Computed values

HSE06 ΔSCF on r2SCAN geometries gives Sr on Hf's site next to W on Hf's site in HfZrO4 in Pc (polar orthorhombic phase, Hf and Zr in alternate (001) planes, charge 0, atom: Sr with 8 O at 2.26 to 3.07 Å, part of the defect) (remark: such values missed their lab check, which had only other elements) a Sr 3d core-level binding energy shift relative to substitutional Sr on the Hf site in charge state -2 of 0.43 eV.